Sn₂GeSeTe₂ (010) surface (space group P2₁/m), 6.5 Å thin film
functional: PBE
conduction band minimum below the vacuum level: 4.04 eV

indium(III) antimonide, film with its surfaces parallel to the (110) planes, thickness ≈ 12 Å
functional: PBE
conduction band minimum below the vacuum level: 4.02 eV

CdO (space group F-43m), (110) surface, 5.4 Å film
functional: rSCAN
conduction band minimum below the vacuum level: 4.73 eV

TlTaS3 (space group Pnma), (010) surface, 7.1 Å film
functional: LAK
conduction band minimum below the vacuum level: 3.85 eV